Simulation summary

Calculations on the recoil ejection of O from the surface of initially clean Al(110) with 8.9 O atoms added per nm² (kick along the outward normal to the O atom, which has 2 O-Al bonds to the surface and is outermost, 0.90 nm² cell at 0 K, one trajectory after a recoil of 11.0 eV) with r2SCAN molecular dynamics yield an attractive force drawing O back to the surface after 4.78 fs of 4.88 eV/Å, an attractive force drawing O back to the surface after 10.17 fs of 5.84 eV/Å, an attractive force drawing O back to the surface after 15.67 fs of 4.13 eV/Å, an attractive force drawing O back to the surface after 23.82 fs of 1.93 eV/Å, an attractive force drawing O back to the surface after 33.53 fs of 1.62 eV/Å and an attractive force drawing O back to the surface after 45 fs of 1.16 eV/Å.

With r2SCAN molecular dynamics, we obtain for the recoil ejection of O from the surface of pristine monoclinic WO3(001) (kick along the outward normal to the O atom, which has 1 O-W bond to the surface and is outermost, 1.08 nm² cell at 0 K, one trajectory after a recoil of 8.301 eV) an attractive force drawing O back to the surface after 5.83 fs of 8.05 eV/Å, an attractive force drawing O back to the surface after 14.12 fs of 3.58 eV/Å, an attractive force drawing O back to the surface after 26.5 fs of 1.48 eV/Å and an attractive force drawing O back to the surface after 43.75 fs of 0.46 eV/Å.

With r2SCAN molecular dynamics, we obtain for the recoil ejection of O from the surface of bare (111)-oriented Cu2O surface (kick along the outward normal to the O atom, which has 3 O-Cu bonds to the surface and lies 0.01 Å below the highest atom, 1.24 nm² cell at 0 K, one trajectory after a recoil of 7.197 eV) an attractive force drawing O back to the surface after 5.94 fs of 4.19 eV/Å, an attractive force drawing O back to the surface after 12.99 fs of 4.97 eV/Å, an attractive force drawing O back to the surface after 23.17 fs of 1.53 eV/Å, an attractive force drawing O back to the surface after 34.65 fs of 0.94 eV/Å, an attractive force drawing O back to the surface after 51.74 fs of 0.51 eV/Å and an attractive force drawing O back to the surface after 72.74 fs of 0.16 eV/Å.